Simulation summary

Within r2SCAN+D3(BJ), a nanosheet of oxovanadium(V) phosphate (P4/nmm) (2 layers) is found to have an EA of 6.17 eV. The (100) surface of Pd5In2Ge (Pbam) (11.2 Å film) was studied in r2SCAN+SOC, where its theoretical band gap equals 0.00 eV. The Ta$_\text{Sc}$ defect (next to 3 Al, 4 Cu, 1 Ir and 6 Sc) in Sc$_4$IrCu$_2$Al (R$\bar{3}$m) (1 in 16) was studied in AM05, where its density of states within about 0.4 eV of the Fermi energy equals 0.630 states/eV per atom. The v$_\text{Y}^{0}$ defect in YPt$_4$GaAl$_2$ (R$\bar{3}$m) (32-atom cell, from the pure elements) was studied in rev-vdW-DF2 (remark: doubtful: it includes the strain energy of another functional's geometry), where its defect formation enthalpy ΔH$_f$ equals 5.55 eV. Within HISS, the (11$\bar{2}$0) facet of MgCo$_4$Ga$_3$ (R$\bar{3}$m) (8.1 Å film) (remark: doubtful: it includes the strain energy of another functional's geometry) is found to have a surface energy of 2.22 J m-2. Within r2SCAN meta-GGA, TaNb$_4$Ga$_3$ (I4/mcm) is found to have an enthalpy of formation of -0.40 eV atom⁻¹. Within r2SCAN meta-GGA, the (10$\bar{1}$0) facet of SrMgAl$_4$ (P6/mmm) (4.0 Å film) is found to have an average nearest-neighbor distance ⟨d$_{NN}$⟩ of 2.786 Å, an extent of the slab's atomic coordinates along the surface normal of 2.644 Å and a minimum interatomic distance of 2.550 Å. Within r2SCAN meta-GGA, the (11$\bar{2}$0) facet of Be$_6$NiZn (R$\bar{3}$m) (7.3 Å film) is found to have a surface energy of 1.76 J m-2. MoRh$_2$Cu (I4/mmm) was studied in r2SCAN meta-GGA, where its B$_0$ equals 263 GPa. Within HSE06 hybrid DFT, In2Al4P3Sb3 (P3m1) is found to have a theoretical largest gap near E$_F$ of 0.355 eV and a theoretical energy gap between occupied and unoccupied states of 0.355 eV. The (1 0 1) facet of Cu$_2$SiSe$_4$ (I$\bar{4}$2m) (9.5 Å film) was studied in r2SCAN meta-GGA, where its work function φ equals 5.67 eV. Hf$_3$Ir$_2$Cu (P2/m) was studied in DFT (PBEsol) (remark: doubtful: it relaxed to a cell whose proportions differ from the given one's by over 8%), where its average volume per atom equals 16.9 Å³/atom. The Al$_\text{Ge}$ defect in La$_2$NiGeO$_6$ (C2/m) (1 in 4) was studied in HSE06 hybrid DFT (remark: not the ground state; doubtful: it includes the strain energy of another functional's geometry), where its energy of substitution equals -1.39 eV. Within HISS, the v$_\text{O}^{0}$ defect (site 3 of 3) in a sheet of MnTeMoO$_6$ (36-atom cell) (remark: doubtful) is found to have an EA of 4.38 eV. The (1 0 0) facet of Cs$_2$OsCl$_5$Br (I4mm) (14.6 Å film) was studied in DFT (PBEsol), where its magnetic moment per atom equals 0.22 μB per atom. KAgReCl$_6$ (P312) was studied in r2SCANh, where its magnetic moment per atom equals 0.33 μB per atom. Within r2SCAN+D3(BJ), the Sr$_\text{Ta}$ defect in γ-Ba$_4$Ta$_2$O$_9$ (P6$_3$/m) (1 in 4) is found to have a theoretical largest gap near E$_F$ of 1.738 eV and a theoretical energy gap between occupied and unoccupied states of 0.587 eV. Within MS-B86bl, the (100) surface of TiIrAl2 (I-4m2) (5.8 Å film) is found to have a work function φ of 4.17 eV. Within HSE06 hybrid DFT, the O$_\text{N}$ defect (site 3 of 6) in Ta$_3$Nb$_4$CN$_6$ (I4mm) (16.7% O) is found to have a density of states within about 0.4 eV of the Fermi energy of 0.323 states/eV per atom. Within PET-MAD-S 1.6 (machine-learned potential), MgY$_2$Sc (P4/mmm) (remark: without LO-TO splitting) is found to have a highest-frequency Γ mode without LO–TO splitting of 214 cm^-1. The (100) surface of SrAu2SnS4 (I222) (16.2 Å film) was studied in HSE06 hybrid DFT, where its theoretical band gap equals 2.01 eV. Within TM, the Fe$_\text{B}$ defect (6-fold site) in magnesium tetraboride (Pnma) (1 in 32) (remark: doubtful) is found to have a M$_{tot}$ per cell of 0.013 μB and a maximum local spin moment of 0.008 μB. The (0 0 1) facet of AuZn (P2$_1$3) (5.0 Å film) was studied in vdW-DF3-opt1 (remark: doubtful: it includes the strain energy of another functional's geometry), where its surface energy equals 0.94 J m-2. The (1 0 0) facet of ordered Cd$_{0.2}$Zn$_{0.8}$S (Imm2) (3.8 Å film) was studied in r2SCAN+D3(BJ), where its VBM depth below vacuum equals 6.31 eV.